HSE06 predicts that CrKP$_{2}$O$_{7}$ (C2, monoclinic) has a theoretical energy gap of 4.91 eV.